Computed values

* single In adatom on Si(111) passivated by one CH₃ per top-layer Si atom, no chemical reaction with the support: PBEsol (remark: the same calculation in r2SCAN+rVV10 missed its lab check) energy released on adsorbing a free atom from vacuum (positive if exothermic) 0.22 eV
* gas-phase oxidative addition of H₂S to Pt(CH₃)₂ to form PtH(CH₃)₂(SH): ωB97M-V//ωB97X-D3(BJ) (remark: this method missed its lab check on activation energies) H(TS) − H(separated reactants) at 298 K on the singlet (S = 0) surface -36.3 kJ mol⁻¹
* gas-phase ligand-exchange reaction SiH₂F₂ + BH₃ → SiH₃F + BH₂F: ωB97M-V//ωB97X-D3(BJ) (remark: not checked against measurements) H(TS) − H(separated reactants) at 298 K on the singlet (S = 0) surface 45.0 kJ mol⁻¹
* gallium(III) nitride (GaN), complex of a Ca substitutional on Ga and a Mn substitutional on Ga (CaGa–MnGa), charge 0, spin 3/2, about Cs symmetry, nucleus: Ga with 4 N at 1.94 to 1.97 Å, 3.14 Å from the atom with the most spin, mean of 2 alike: HSE06 nuclear quadrupole coupling constant (NQCC) of gallium-69 7.52 MHz, electric field gradient asymmetry parameter 0.62, Voronoi spin population of the atom 0.006 electrons, N_s↑ − N_s↓ in the atom's PAW sphere 0.002 electrons, integrated p spin density inside the atomic PAW sphere 0.003 electrons, integrated d spin density inside the atomic PAW sphere 0.001 electrons
* amorphous Ga-Zn oxide (Ga:Zn = 1:1), O atom (bonded to 1 Ga and 3 Zn at 1.90 to 2.08 Å), defect-free, quenched sample 4: LAK on r2SCAN geometries (remark: such values missed their lab check; a learned potential made the glass) ¹⁷O QCC (C_Q) 1.64 MHz
* rutile stannic oxide, complex of a F substitutional on O and a N substitutional on O (FO–NO), charge 0, C2v symmetry, local vibrational mode: the 2nd highest of 3: r2SCAN (remark: its lab check passed, but had no case like this; may lie within the host's longitudinal optical band) wave number within the harmonic approximation 791 cm-1
* monoclinic hafnia, Cr substitutional on Hf (CrHf), q = -1, S = 3/2, without phonon–carrier scattering, orientational average: HSE06 (partly with r2SCAN force constants) + T-matrix and Boltzmann transport (remark: the same calculation in r2SCAN missed its lab check on dopants that give free carriers; the defect's scattering is probably a little low; leaves out scattering by the defect's spin or reorientation; the host's anharmonic force constants fit less well than usual) defect concentration for a 10% reduction in lattice thermal conductivity at 300 K 1.1e+20 per cm³
* amorphous indium gallium zinc oxide with an atomic ratio of In:Ga:Zn = 2:1:1, O atom (bonded to 2 In and 2 Zn; 3.71 Å from the defect) at two interstitial H from a split H2 (charge 0; as one H on metal and a hydroxyl; the metals nearest to either H are In at 1.7 Å, Zn at 2.5 Å, Ga at 2.6 Å, In at 2.6 Å and Ga at 3.0 Å): r2SCAN (remark: not checked against measurements; a learned potential made the glass; the structure isn't a minimum in HSE06; with the core hole its sign may differ) O 1s binding energy shift in the initial-state approximation, relative to the O mean in the pristine film -0.32 eV, initial-state O 1s core-level shift (CLS) from the same atom's binding energy in the pristine structure -0.10 eV
* CH₃C(CH₂)NCCH₃ adsorbate on Al/Cu-terminated θ-phase CuAl₂(101): rev-vdW-DF2 minimum bond length from adsorbed-species carbon to surface aluminum 2.04 Å, minimum bond length from adsorbed-species nitrogen to surface aluminum 1.96 Å, minimum bond length from adsorbed-species carbon to surface copper 2.02 Å, r_max(C–C), adsorbate-internal bonds 1.52 Å, maximum C–N bond distance in the adsorbate 1.44 Å
* a bilayer of GaSe-type GaInS2 (S-Ga-In-S from the bottom) on ZrS2 midway between AbC AbbA and AbC BccB stacking, sites lettered from the bottom, anions in capitals, strained to a common lattice: HSE06-D3(BJ) on r2SCAN+rVV10 geometries (remark: not checked against measurements; sensitive to the layer spacing, which this method didn't relax) energy relative to AbC AbbA stacking 31.20 meV per unit cell
* the transition state of the gas-phase ligand exchange Rh(Me-amd)(CO)2 + SiH2Cl2 → RhCl(CO)2 + SiH2ClN(C(CH3)(NCH3))(CH3), singlet path; Me-amd: N,N'-dimethylacetamidinate: ωB97X-D3(BJ) d(Rh–N) of the breaking bond 2.08 Å, Mayer bond index of the breaking Rh···N bond 0.64, d(Si–Cl) of the breaking bond 2.19 Å, Mayer bond index of the breaking Si···Cl bond 0.93, r_Rh–Cl (forming bond) 3.21 Å, Mayer bond order of the developing rhodium–chlorine bond 0.13
* Ir(111) (clean surface), ordered monolayer of the carboxylic acid C7HF5O2 (R-COOH → RCOO* + ½ H2, R = pentafluorophenyl), coverage 3.14 molecules nm⁻², 2 per surface cell: BEEF-vdW on rev-vdW-DF2 geometries (remark: this kind of calculation missed its lab check; such changes were mostly too negative) work function change upon coating -0.17 eV